## YRhGe in #62
r²SCAN results
density: 7.82 g/cm^3
cohesive energy (E_coh): 5.53 eV per atom
density of states at the Fermi energy: 0.40 per eV per atom

## Rb2PtF6 in #164
r²SCAN results
density: 5.45 g/cm^3
decomposition energy ΔEd (compound minus competing phases): -73 meV atom⁻¹
cohesive energy (E_coh): 3.77 eV per atom

## MnBrCl in P3m1
r2SCAN+rVV10 results
density: 3.86 g/cm^3
decomposition energy ΔEd (compound minus competing phases): 7 meV atom⁻¹
cohesive energy (E_coh): 3.52 eV per atom

## SrPd3H in #221
r2SCAN+rVV10 results
density: 9.10 g/cm^3
decomposition energy ΔEd (compound minus competing phases): 75 meV atom⁻¹
cohesive energy (E_coh): 3.93 eV per atom
density of states at the Fermi energy: 0.22 per eV per atom

## Ba3ClF5 in #160
r²SCAN results
density: 4.79 g/cm^3
decomposition energy ΔEd (compound minus competing phases): 80 meV atom⁻¹
cohesive energy (E_coh): 5.21 eV per atom

## Ra3Pd8 in #12
BEEF-vdW results
density: 9.06 g/cm^3
density of states at the Fermi energy: 0.65 per eV per atom

## ordered MgPtGe0.5Si0.5 in #11
r²SCAN results
density: 9.04 g/cm^3
decomposition energy ΔEd (compound minus competing phases): 19 meV atom⁻¹
cohesive energy (E_coh): 4.60 eV per atom
density of states at the Fermi energy: 0.28 per eV per atom

## LuPt2Si2 in #12
PBEsol results
density: 12.32 g/cm^3
density of states at the Fermi energy: 0.29 per eV per atom

## LiCd7PdRh15O32 in #8
r²SCAN results
density: 7.27 g/cm^3
decomposition energy ΔEd (compound minus competing phases): 9 meV atom⁻¹
cohesive energy (E_coh): 4.35 eV per atom

## NaBaScGe2O7 in #2
PBEsol results
density: 4.52 g/cm^3

## Hf4HgC3Bi2 in #164
r2SCAN+rVV10 results
density: 12.24 g/cm^3
cohesive energy (E_coh): 6.36 eV per atom
density of states at the Fermi energy: 0.161 per eV per atom

## h-MgO
r²SCAN results
density: 3.04 g/cm^3
decomposition energy ΔEd (compound minus competing phases): 62 meV atom⁻¹
cohesive energy (E_coh): 5.19 eV per atom
experiment: MgO (Fm-3m): cohesive energy = 1000 kJ/mol, or 5.182 eV per atom; MgO (periclase, Fm-3m): density = 3.56 g/cm³ (synthetic)

## LiAlW2O8 in #15
r²SCAN results
density: 7.09 g/cm^3
decomposition energy ΔEd (compound minus competing phases): -17 meV atom⁻¹
cohesive energy (E_coh): 6.22 eV per atom

## TlCu4Se3 in #123
r²SCAN results
density: 7.44 g/cm^3
decomposition energy ΔEd (compound minus competing phases): 18 meV atom⁻¹
cohesive energy (E_coh): 3.40 eV per atom
density of states at the Fermi energy: 0.35 per eV per atom

## Pt2AuBi6 in #8
r2SCAN+rVV10 results
density: 12.93 g/cm^3
decomposition energy ΔEd (compound minus competing phases): 53 meV atom⁻¹
cohesive energy (E_coh): 3.61 eV per atom
density of states at the Fermi energy: 0.44 per eV per atom

## cubic Pb2MgTeO6
r2SCAN+rVV10 results
density: 8.74 g/cm^3
decomposition energy ΔEd (compound minus competing phases): -11 meV atom⁻¹
cohesive energy (E_coh): 4.45 eV per atom

## calcite-type InBO3
r²SCAN results
density: 5.49 g/cm^3
decomposition energy ΔEd (compound minus competing phases): -90 meV atom⁻¹
cohesive energy (E_coh): 5.71 eV per atom

## NbPtAu in P4mm
r²SCAN results
density: 16.13 g/cm^3
decomposition energy ΔEd (compound minus competing phases): 41 meV atom⁻¹
cohesive energy (E_coh): 5.61 eV per atom
density of states at the Fermi energy: 0.55 per eV per atom

## Ti2AgN in #194
r²SCAN results
density: 6.68 g/cm^3
cohesive energy (E_coh): 5.27 eV per atom
density of states at the Fermi energy: 0.301 per eV per atom

## IrSeI in #186
vdW-DF3-opt2 results
density: 9.01 g/cm^3
decomposition energy ΔEd (compound minus competing phases): 114 meV atom⁻¹

## SmPdAu3 in Cm
r²SCAN results
density: 14.67 g/cm^3
decomposition energy ΔEd (compound minus competing phases): 60 meV atom⁻¹
density of states at the Fermi energy: 0.32 per eV per atom

## ordered Cu3Ga0.5Al0.5 in #187
r²SCAN results
density: 8.23 g/cm^3
decomposition energy ΔEd (compound minus competing phases): 6 meV atom⁻¹
cohesive energy (E_coh): 3.87 eV per atom
density of states at the Fermi energy: 0.31 per eV per atom

## Al2GeTe4 in R-3m
r2SCAN+rVV10 results
density: 4.86 g/cm^3
decomposition energy ΔEd (compound minus competing phases): 54 meV atom⁻¹
cohesive energy (E_coh): 3.42 eV per atom

## Y6Th2N7 in #225
r2SCAN+rVV10 results
density: 7.33 g/cm^3
decomposition energy ΔEd (compound minus competing phases): 55 meV atom⁻¹
cohesive energy (E_coh): 6.64 eV per atom
density of states at the Fermi energy: 0.26 per eV per atom

## Re2PI3 in P21
r2SCAN+rVV10 results
density: 6.63 g/cm^3
decomposition energy ΔEd (compound minus competing phases): 203 meV atom⁻¹
cohesive energy (E_coh): 3.96 eV per atom

## Y2RuPd in #225
r2SCAN+rVV10 results
density: 7.96 g/cm^3
decomposition energy ΔEd (compound minus competing phases): 41 meV atom⁻¹
cohesive energy (E_coh): 5.57 eV per atom
density of states at the Fermi energy: 0.40 per eV per atom

## Y2Pt2Pb in #127
r²SCAN results
density: 11.45 g/cm^3
decomposition energy ΔEd (compound minus competing phases): -19 meV atom⁻¹
cohesive energy (E_coh): 5.62 eV per atom
density of states at the Fermi energy: 0.45 per eV per atom

## CrICl in #59
r2SCAN+rVV10 results
density: 4.09 g/cm^3
decomposition energy ΔEd (compound minus competing phases): 46 meV atom⁻¹
cohesive energy (E_coh): 3.15 eV per atom

## Cs2TeF6 in #186
r2SCAN+rVV10 results
density: 4.56 g/cm^3
decomposition energy ΔEd (compound minus competing phases): -11 meV atom⁻¹
cohesive energy (E_coh): 3.75 eV per atom

## Ba3Rh4Pb4 in #139
PBE results
density: 8.69 g/cm^3
decomposition energy ΔEd (compound minus competing phases): 31 meV atom⁻¹
cohesive energy (E_coh): 3.99 eV per atom
density of states at the Fermi energy: 0.63 per eV per atom

## B19 Mg0.5Cd0.5
r²SCAN results
density: 5.44 g/cm^3
decomposition energy ΔEd (compound minus competing phases): -19 meV atom⁻¹
cohesive energy (E_coh): 1.50 eV per atom
density of states at the Fermi energy: 0.27 per eV per atom

## Li3AlSe3 in #17
r2SCAN+rVV10 results
density: 3.27 g/cm^3
decomposition energy ΔEd (compound minus competing phases): 27 meV atom⁻¹
cohesive energy (E_coh): 3.68 eV per atom